SrYZn$_4$ (space group Immm, #71)
functional: r2SCAN
remark: without LO-TO splitting
highest Γ-point phonon frequency: 182 cm^-1

PtAuBi3 (space group P21/m), on the lattice of NiAuBi3
functional: r2SCAN
remark: without LO-TO splitting
highest Γ-point phonon frequency: 149 cm^-1

SrGeF6 (space group Fm-3m), +2.4% biaxial strain in the (111) plane, other dimensions held
functional: SevenNet-0 (machine-learned potential)
ΔE vs. the undeformed cell: 6.972 meV per atom
avg. in-plane stress (+ = tension): 2.315 GPa

Cd$_2$PbS$_2$Te (space group I-4m2, #119)
functional: SevenNet-l3i5 (machine-learned potential)
lowest ω$_{opt}$(Γ) (< 0 if imaginary): 25.35 cm^-1